Simulation summary

compound	case	method	remark	result
the gas-phase protolysis TiCpCl2F + HF → TiCpClF2 + HCl	-	PBE0-D3(BJ)//ωB97X-D3(BJ)	the same calculation in ωB97M-V missed its lab check on activation energies	enthalpy barrier at 298 K with respect to the free reactants on the singlet potential energy surface 23.5 kJ/mol
reaction of Ti(OH)₃I with H₂O to form Ti(OH)₄ and HI in the gas phase	-	PBE0-D3(BJ)//ωB97X-D3(BJ)	the same calculation in ωB97M-V missed its lab check on activation energies; the saddle lies below the separated products	enthalpy barrier at 298 K with respect to the free reactants on the singlet potential energy surface 5.9 kJ/mol
the gas-phase protolysis TaI5 + HBr → TaBrI4 + HI	-	CCSD(T)//ωB97X-D3(BJ)	the same calculation in ωB97M-V missed its lab check on activation energies; its basis overbinds saddles with such heavy atoms, so the barrier is probably too low	enthalpy barrier at 298 K with respect to the free reactants on the singlet potential energy surface 6.0 kJ/mol
the gas-phase protolysis Pt(NH2)F5 + NH3 → Pt(NH2)2F4 + HF	-	ωB97M-V//ωB97X-D3(BJ)	this method missed its lab check on activation energies; strong spin-orbit coupling is left out	transition-state enthalpy relative to the separated reactants at 298 K for the triplet pathway -12.4 kJ/mol
reaction of TaH₂Cl₃ with H₂ to form TaH₃Cl₂ and HCl in the gas phase	-	CCSD(T)//ωB97X-D3(BJ)	the same calculation in ωB97M-V missed its lab check on activation energies; the saddle lies below the separated products; its basis overbinds saddles with such heavy atoms, so the barrier is probably too low	enthalpy barrier at 298 K with respect to the free reactants on the singlet potential energy surface 126.2 kJ/mol
gas-phase insertion WH2Cp2 + GeH2 → WH(GeH3)Cp2	-	ωB97M-V//ωB97X-D3(BJ)	this method missed its lab check on activation energies	enthalpy barrier at 298 K with respect to the free reactants on the singlet potential energy surface -28.3 kJ/mol
reaction of WH₃Cl₃ with H₂ to form WH₄Cl₂ and HCl in the gas phase	-	PBE0-D3(BJ)//ωB97X-D3(BJ)	the same calculation in ωB97M-V missed its lab check on activation energies; a lower saddle may exist	enthalpy barrier at 298 K with respect to the free reactants on the singlet potential energy surface 116.6 kJ/mol
reaction of HfFI₃ with HF to form HfF₂I₂ and HI in the gas phase	-	CCSD(T)//ωB97X-D3(BJ)	the same calculation in ωB97M-V missed its lab check on activation energies; its basis overbinds saddles with such heavy atoms, so the barrier is probably too low	enthalpy barrier at 298 K with respect to the free reactants on the singlet potential energy surface 4.2 kJ/mol
the gas-phase protolysis Ta(CH3)3Cl2 + HCOOH → Ta(HCOO)(CH3)2Cl2 + CH4	-	r2SCAN-D4//ωB97X-D3(BJ)	the same calculation in ωB97M-V missed its lab check on activation energies	enthalpy barrier at 298 K with respect to the free reactants on the singlet potential energy surface -5.6 kJ/mol
reaction of SiF₂I₂ with HI to form SiFI₃ and HF in the gas phase	-	PBE0-D3(BJ)//ωB97X-D3(BJ)	the same calculation in ωB97M-V missed its lab check on activation energies	enthalpy barrier at 298 K with respect to the free reactants on the singlet potential energy surface 154.0 kJ/mol
the gas-phase abstraction Ti(CH3CH(CH3)O)4 + OH → Ti(CH3CH(CH2)O)(CH3CH(CH3)O)3 + H2O	-	PBE0-D3(BJ)//ωB97X-D3(BJ)	the same calculation in ωB97M-V missed its lab check on activation energies	ΔH‡(298 K) relative to separated reactants on the doublet surface -36.2 kJ/mol
the gas-phase protolysis SiHCl2CH3 + HCl → SiHCl3 + CH4	-	PBE0-D3(BJ)//ωB97X-D3(BJ)	the same calculation in ωB97M-V missed its lab check on activation energies	enthalpy barrier at 298 K with respect to the free reactants on the singlet potential energy surface 165.2 kJ/mol
gas-phase abstraction ScCp2Cl + SiCl3 → ScCp2 + SiCl4	-	PW6B95-D3(BJ)//ωB97X-D3(BJ)	the same calculation in ωB97M-V missed its lab check on activation energies; the saddle lies below the separated products	ΔH‡(298 K) relative to separated reactants on the doublet surface -63.5 kJ/mol
bimolecular gas-phase exchange Al(CH₃)₂Cl + SnCl₄ → Al(CH₃)Cl₂ + Sn(CH₃)Cl₃	-	CCSD(T)//ωB97X-D3(BJ)	not checked against measurements; its basis overbinds saddles with such heavy atoms, so the barrier is probably too low	enthalpy barrier at 298 K with respect to the free reactants on the singlet potential energy surface 0.3 kJ/mol
reaction of GeCl₃NH₂ with NH₃ to form GeCl₂(NH₂)₂ and HCl in the gas phase	-	ωB97M-V//ωB97X-D3(BJ)	this method missed its lab check on activation energies; the saddle lies below the separated products	enthalpy barrier at 298 K with respect to the free reactants on the singlet potential energy surface 31.6 kJ/mol
Ni(dmap)2 + CH₃ → Ni(CH₃N(CH₂)CH₂CH(CH₃)O)(dmap) + CH₄ (gas-phase abstraction)	dmap: 1-dimethylamino-2-propoxide	r2SCAN-D4//ωB97X-D3(BJ)	the same calculation in ωB97M-V missed its lab check on activation energies; spin-contaminated	ΔH‡(298 K) relative to separated reactants on the doublet surface 25.8 kJ/mol
gas-phase ligand exchange Mo((CH3)3CN)2Cl2 + Si2H6 → MoH((CH3)3CN)2Cl + SiH3SiH2Cl	-	r2SCAN-D4//ωB97X-D3(BJ)	not checked against measurements	enthalpy barrier at 298 K with respect to the free reactants on the singlet potential energy surface 80.9 kJ/mol
bimolecular gas-phase exchange VOCl₃ + SiH₂I₂ → VOCl₂I + SiH₂ClI	-	PBE0-D3(BJ)//ωB97X-D3(BJ)	not checked against measurements	enthalpy barrier at 298 K with respect to the free reactants on the singlet potential energy surface 84.0 kJ/mol
gas-phase abstraction Mo(PhMe)2 + CH3 → Mo(cyclo[C(CH2)CHCHCHCHCH])(PhMe) + CH4	-	PW6B95-D3(BJ)//ωB97X-D3(BJ)	the same calculation in ωB97M-V missed its lab check on activation energies	ΔH‡(298 K) relative to separated reactants on the doublet surface 38.5 kJ/mol
gas-phase ligand exchange Ru(CH3)Cp(CO)2 + AlCl3 → RuCpCl(CO)2 + Al(CH3)Cl2	-	PW6B95-D3(BJ)//ωB97X-D3(BJ)	not checked against measurements; the saddle lies below the separated products	enthalpy barrier at 298 K with respect to the free reactants on the singlet potential energy surface 23.5 kJ/mol
gas-phase abstraction Rh(EtCp)(CO)2 + H → Rh(cyclo[C(CH2CH2)CHCHCHCH])(CO)2 + H2	-	r2SCAN-D4//ωB97X-D3(BJ)	the same calculation in ωB97M-V missed its lab check on activation energies	ΔH‡(298 K) relative to separated reactants on the doublet surface 11.7 kJ/mol
gas-phase ligand exchange Cu(P(CH3)3)(acac) + BH3 → CuH(P(CH3)3) + BH2OC(CH3)(CHC(CH3)(O))	acac: acetylacetonate	ωB97M-V//ωB97X-D3(BJ)	not checked against measurements	enthalpy barrier at 298 K with respect to the free reactants on the singlet potential energy surface 8.3 kJ/mol
abstraction reaction Si(CH₃)₄ + CF₃ → Si(CH₂)(CH₃)₃ + CHF₃ in the gas phase	-	PW6B95-D3(BJ)//ωB97X-D3(BJ)	the same calculation in ωB97M-V missed its lab check on activation energies	ΔH‡(298 K) relative to separated reactants on the doublet surface 30.3 kJ/mol
the gas-phase protolysis HfCl4 + HBr → HfBrCl3 + HCl	-	PW6B95-D3(BJ)//ωB97X-D3(BJ)	the same calculation in ωB97M-V missed its lab check on activation energies	enthalpy barrier at 298 K with respect to the free reactants on the singlet potential energy surface 20.9 kJ/mol